Calculated properties

Rb₄K₈SbAsBi₂ (Imm2, no. 44) / HSE06 / mixing energy relative to Rb₂K₄SbBi and Rb₂K₄AsBi in the P6̄m2 structure -0.354 meV/atom